First-principles data

formula & functional & slope of SFE versus solute concentration [mJ/m² per at.%] & solute-free stacking fault energy [mJ/m²] & volume misfit of the solute atom [Å³] \\
\hline
solid solution of magnesium in silver & r2SCAN meta-GGA & -0.593 & 18.212 & 0.629 \\